crystal & symmetry & system & theory & result & expt. \\
\hline
Fr2NaFeCl6 & Fm-3m & Ti substituting for Fe, 1 in 4 & DFT (r2SCAN) & unit-cell parameter a 10.46 Å; average distance from the impurity site to the 6 nearest atoms 2.370 Å; change in average atomic volume 0.399 % & - \\
monoclinic NbZrTe$_{4}$ & C2/m & - & r2SCAN+D3(BJ) & unit-cell parameter a 15.06 Å; lattice parameter b 3.817 Å; lattice constant c 6.620 Å & - \\
tetragonal Pd$_{3}$Ca$_{4}$Sb$_{8}$ & P-4m2 & - & DFT (r2SCAN) & unit-cell parameter a 4.463 Å; lattice constant c 19.66 Å & - \\
monoclinic ThBaK$_{2}$S$_{4}$ & P2/m & Br on the S site (next to 2 Ba, 3 K and 1 Th), 1/16 substitution & DFT (r2SCAN) & unit-cell parameter a 7.716 Å; lattice parameter b 4.318 Å; lattice constant c 7.764 Å; average distance from the impurity site to the 6 nearest atoms 3.271 Å; change in average atomic volume 0.187 % & - \\
GaAl4AsSb4 & R3m & P substituting for Sb (site 3 of 4), 1 in 28 & DFT (r2SCAN) & unit-cell parameter a 4.287 Å; lattice constant c 52.45 Å; average distance from the impurity site to the 4 nearest atoms 2.427 Å; change in average atomic volume -1.076 % & - \\
cubic V$_{2}$ZrO$_{7}$ & Pa-3 & Re on the Zr site, 1/4 substitution & DFT (r2SCAN) & unit-cell parameter a 8.822 Å; change in average atomic volume -3.073 % & - \\
tetragonal Ag$_{3}$ScIn$_{2}$ & P4/mmm & - & DFT (r2SCAN) & unit-cell parameter a 3.674 Å; lattice constant c 9.034 Å; mass density 8.143 g/cm^3; mean nearest-neighbour (NN) spacing 2.965 Å; Ag–neighbour distance averaged over the 8 closest atoms 2.993 Å & - \\
MoPt3Ni3 & P63/m & - & DFT (r2SCAN) & unit-cell parameter a 7.057 Å; lattice constant c 4.316 Å & - \\
trigonal Ga$_{2}$In$_{4}$As$_{3}$Sb$_{3}$ & P3m1 & Cd on the In site (site 4 of 4), 1/12 substitution & DFT (r2SCAN) & unit-cell parameter a 4.365 Å; lattice constant c 21.63 Å; average distance from the impurity site to the 4 nearest atoms 2.690 Å; change in average atomic volume -0.479 % & - \\
triclinic Al$_{2}$Ga$_{6}$P$_{7}$Sb & P1 & - & DFT (r2SCAN) & unit-cell parameter a 3.920 Å; lattice parameter b 8.753 Å; lattice constant c 10.38 Å & - \\
monoclinic Al$_{7}$Ag$_{2}$Y$_{3}$ & C2/m & Ga on the Al site (6-fold site), 1/21 substitution & DFT (r2SCAN) & unit-cell parameter a 9.578 Å; lattice parameter b 5.528 Å; lattice constant c 9.317 Å; average distance from the impurity site to the 6 nearest atoms 2.732 Å; change in average atomic volume -0.206 % & - \\
chalcopyrite GaCuS$_{2}$ & - & - & DFT (r2SCAN) & unit-cell parameter a 5.320 Å; lattice constant c 10.51 Å & a = 5.36 Å (298 K) \\
rhombohedral Cu$_{3}$Ni$_{2}$Co$_{2}$ & R-3m & Pt on the Ni site, x_Pt = 25% & DFT (PBEsol) & unit-cell parameter a 2.523 Å; lattice constant c 42.95 Å; average distance from the impurity site to the 12 nearest atoms 2.585 Å; change in average atomic volume 4.679 % & - \\
tetragonal GeS$_{2}$ & I-42d & Bi on the S site, 1/20 substitution & hybrid DFT (HSE06) & unit-cell parameter a 5.760 Å; lattice constant c 9.179 Å; average distance from the impurity site to the 2 nearest atoms 2.714 Å; change in average atomic volume 2.796 % & - \\
trigonal Ga$_{6}$Hf$_{10}$C & P-31m & - & DFT (r2SCAN) & unit-cell parameter a 7.969 Å; lattice constant c 5.683 Å & - \\
In4P2AsSb & Amm2 & - & DFT (r2SCAN) & unit-cell parameter a 4.326 Å; lattice parameter b 8.657 Å; lattice constant c 24.44 Å & - \\
SnGe & Cm & P substituting for Ge (next to 2 Ge and 2 Sn), 1 in 18 & DFT (r2SCAN) & unit-cell parameter a 14.31 Å; lattice parameter b 4.358 Å; lattice constant c 6.104 Å; average distance from the impurity site to the 4 nearest atoms 2.571 Å; change in average atomic volume -0.109 % & - \\
rhombohedral ordered In$_{0.8}$Al$_{0.2}$N & R3m & Se on the N site (site 5 of 5), 1/15 substitution & DFT (r2SCAN) & unit-cell parameter a 3.498 Å; lattice constant c 43.44 Å; average distance from the impurity site to the 4 nearest atoms 2.572 Å; change in average atomic volume 5.239 % & - \\
TlSe-type InGaTe2 & I4/mcm & Fe substituting for Ga, 1 in 8 & DFT (r2SCAN) & unit-cell parameter a 8.526 Å; lattice constant c 6.766 Å; change in average atomic volume -0.702 % & - \\
ilmenite-type ZnGeO$_{3}$ & R-3 & Co on the Zn site, x_Co = 12.5% & hybrid DFT (HSE06) & unit-cell parameter a 4.962 Å; lattice constant c 13.90 Å; average distance from the impurity site to the 3 nearest atoms 2.021 Å; change in average atomic volume -0.038 % & - \\
trigonal NbTaN & P-3m1 & Zr on the Nb site, 1/8 substitution & DFT (r2SCAN) & unit-cell parameter a 3.110 Å; lattice constant c 9.777 Å; average distance from the impurity site to the 3 nearest atoms 2.211 Å; change in average atomic volume 1.010 % & - \\
tetragonal PdPt$_{4}$MnAs & P4/mmm & - & DFT (r2SCAN) & unit-cell parameter a 3.948 Å; lattice constant c 7.070 Å & - \\
cubic Cu6TaNbSe8 & F-43m & As substituting for Se (next to 3 Cu and 1 Nb), 12.5% As doping & DFT (r2SCAN) & unit-cell parameter a 11.32 Å; average distance from the impurity site to the 4 nearest atoms 2.433 Å; change in average atomic volume -0.174 % & - \\
tetragonal SnPdBaSi$_{2}$ & I4mm & Cd on the Pd site, 1/5 substitution & DFT (r2SCAN) & unit-cell parameter a 4.674 Å; lattice constant c 10.58 Å; average distance from the impurity site to the 5 nearest atoms 2.807 Å; change in average atomic volume 2.564 % & - \\
cubic perovskite NbBaO$_{3}$ & Pm-3m & Cd on the Nb site, 1/8 substitution & DFT (r2SCAN) & unit-cell parameter a 4.130 Å; average distance from the impurity site to the 6 nearest atoms 2.218 Å; change in average atomic volume 2.216 % & - \\
tetragonal Pd9Al2Bi & P4/mmm & Sn_Bi, 1 out of 4 & DFT (r2SCAN) & unit-cell parameter a 3.979 Å; lattice constant c 11.64 Å; change in average atomic volume -0.229 % & - \\
GaAs & - & Sb on the Ga site, x_Sb = 6.25% & DFT (r2SCAN) & unit-cell parameter a 5.725 Å; average distance from the impurity site to the 4 nearest atoms 2.753 Å; change in average atomic volume 3.115 % & - \\
cubic InY$_{3}$N & Pm-3m & - & DFT (r2SCAN) & unit-cell parameter a 4.810 Å; mass density 5.902 g/cm^3; mean nearest-neighbour (NN) spacing 2.604 Å; Y–neighbour distance averaged over the 2 closest atoms 2.405 Å & - \\
MoRu3Si2 & P4/mmm & - & DFT (r2SCAN) & unit-cell parameter a 2.869 Å; lattice constant c 9.515 Å & - \\
CdNi3O4 & Pm-3n & - & DFT (r2SCAN) & unit-cell parameter a 5.419 Å; mass density 7.356 g/cm^3; mean nearest-neighbour (NN) spacing 1.970 Å; Cd–neighbour distance averaged over the 8 closest atoms 2.347 Å & - \\
orthorhombic SrAg2SiTe4 & I222 & Ga_Si, 1 out of 4 & DFT (r2SCAN) & unit-cell parameter a 7.541 Å; lattice parameter b 7.691 Å; lattice constant c 8.495 Å; average distance from the impurity site to the 4 nearest atoms 2.604 Å; change in average atomic volume -0.715 % & - \\
monoclinic Zn4HfSnO8 & P2/m & N_O (next to 2 Sn and 2 Zn), 1 out of 16 & DFT (r2SCAN) & unit-cell parameter a 5.212 Å; lattice parameter b 3.252 Å; lattice constant c 9.651 Å; average distance from the impurity site to the 4 nearest atoms 2.100 Å; change in average atomic volume 0.525 % & - \\